Simulation summary

With r2SCAN on r2SCAN+rVV10 geometries, we obtain for a free-standing (111) film of 5 cation layers cut from cubic P-43m HfO2 (at +1.5% biaxial strain, bare, held to its symmetry) (remark: not checked against measurements; keeps its phase only while its symmetry is held) a γ_surf (mean of both faces, relative to the equally strained crystal) of 1.37 J/m2, an energy with respect to strain-free monoclinic bulk (P21/c) of 575.0 meV per cation and a vacuum level (VL) offset of the +P face with respect to the −P face of 0.05 eV. With one-shot HSE06 on r2SCAN+rVV10 orbitals and geometries, we obtain for an unsupported 8-cation-layer Hf₀.₅Zr₀.₅O₂ (1̄01) slab cleaved from the monoclinic P21/c phase (Hf and Zr alternating plane by plane, 3 surface O swapped for 2 F apiece on each side of a cell of area 35 Å²) (remark: not checked against measurements) a γ_surf (mean of both faces, relative to the crystal and free HF and H2O at 0 K) of -0.92 J/m2, a total energy referenced to the monoclinic (P21/c) bulk crystal and isolated HF and H₂O at T = 0 K of -250.7 meV per cation, a reaction energy relative to the bare film per O replaced by 2 F, consuming HF and releasing H₂O (negative if favorable) of -1.699 eV and an IE shift vs. bare film (from bulk Ev, avg. of both faces) of 1.72 eV. Calculations on a freestanding ZrO₂ membrane with (100) faces and 6 cation layers, derived from the antipolar orthorhombic Pbca polymorph (hkl in the 10.1 × 5.3 × 5.1 Å cell setting, 1 HF/27 Å² adsorbed on each face) with HSE06 on r2SCAN+rVV10 geometries (remark: not checked against measurements) yield a γ_surf (mean of both faces, relative to the crystal and free HF at 0 K) of 0.45 J/m2, an E_rel w.r.t. monoclinic P21/c bulk and HF(g) at 0 K of 181.1 meV per cation, an E(parent bulk) − E(monoclinic P21/c bulk) of 55.1 meV per cation and a reaction energy per HF taken up by the bare film (negative if exothermic) of -2.170 eV.